interstitial fluorine at an asymmetric 70° grain boundary in hexagonal close-packed ruthenium, boundary planes (10 -6 -4 1)/(8 -6 -2 -9), number 26 of 79 candidate sites, most stable first, ranked by a machine-learned force field, solute areal density 0.99 nm⁻² by r²SCAN (remark: not checked against measurements; it moved off that site as it relaxed) → solute energy relative to that at its most favourable site in bulk Ru (negative values indicate a segregation tendency) -2.21 eV